DFT results

rock-salt SrSe (Fm-3m) by r2SCAN meta-GGA => E_form -2.4 eV/atom [lab value: formation enthalpy = -385.8 kJ/mol (298 K)]
GaSe (P-6m2) by DD-r²SCANH with spin-orbit coupling => minimum direct energy gap less the fundamental gap with the dielectric-dependent hybrid DD-r²SCANH 0.00 eV
TiSiOF₆ (R3m) by r²SCAN+rVV10 => theoretical min. direct gap 5.66 eV
Sr₆BiFe(BO₃)₆ (11-20) (R-3) by r²SCAN+U (remark: perhaps lowered by a distortion) => surface energy γ 1.0 J/m2